First-principles data

compound, symmetry, system, method, remark, result
LiYRhP, F-43m, -, TM, -, computed lowest direct bandgap 1.051 eV
CsBrF2, Pnnm, at 2 gigapascals, r2SCAN+D4, -, mean electronic dielectric constant ε_∞ 2.562; polarization-averaged long-wavelength refractive index 1.601
AlB2N3, Imm2, at 10 GPa, DD-r2SCANH, -, computed band gap 5.20 eV
Ga6AlAsSb6, Imm2, uniaxial strain ∥ [100]: +0.5%, HISS+SOC, -, computed lowest direct bandgap 1.173 eV; energy relative to the unstrained structure 0.223 meV per atom; axial stress under uniaxial loading (tensile positive) 0.518 GPa
VCu2, Cmcm, -, DFT (PBEsol), -, DOS within ~0.4 eV of E_F 0.923 states/eV per atom; maximum zone-centre phonon frequency ω_max of the modelled cell 289.6 cm⁻¹
Gd3GaO6, R3, -, DFT (PBEsol), -, enthalpy of formation -3.04 eV/atom
Ru3Cu2Ag, P3m1, -, WC, doubtful: it includes the strain energy of another functional's geometry, enthalpy of formation 0.28 eV/atom
LaNiO3, Imma, -, r2SCAN+SOC, -, DOS within ~0.2 eV of E_F 0.289 states/eV per atom
CsHS3, P21, -, HSE06 hybrid DFT, -, K_0 7 GPa
LuOsSi3, I4mm, -, HSEsol+SOC, -, computed band gap 0.00 eV
ZrCoNiSi2, I-4m2, uniaxial strain ∥ [001]: +1%, r2SCAN meta-GGA, -, V/N 13.6 Å³/atom
Y2SiS, R-3m, -, r2SCAN meta-GGA, -, crystallographic density D_x 4.220 g cm⁻³; ⟨d_NN⟩ 2.853 Å; cell length a 4.032 Å; cell parameter along the c axis 19.96 Å; mean bond length between the Y site and its 6 nearest neighbours 2.861 Å
MgIn3, Pm-3m, -, r2SCAN meta-GGA, -, DOS within ~0.2 eV of E_F 0.356 states/eV per atom; average v_F 13.54 10⁵ m/s; shear modulus (VRH average) 9.42 GPa; VRH Young's modulus 26.44 GPa; second-order elastic constant C11 57.92 GPa; second-order elastic constant C12 39.26 GPa
CaMgZn2Al, I-4m2, "+1.5% biaxial strain in the (001) plane, other dimensions held", HSE06 hybrid DFT, without LO-TO splitting, highest phonon wavenumber at q = 0 (without LO–TO splitting) 249 cm⁻¹
AlBN2, P-4m2, +1% equibiaxial strain in (001), DFT (PBEsol), -, V/N 8.1 Å³/atom
Sc6AlGaN2, Fm-3m, -, HSE06 hybrid DFT, -, enthalpy of formation -1.22 eV/atom